- AsGaInP (space group #31), -2% isotropic strain within the (001) plane: GGA-PBE hole mass (harmonic mean over directions) 0.065 m_e, energy relative to the unstrained cell 6.339 meV/atom, mean in-plane stress, positive in tension -2.027 GPa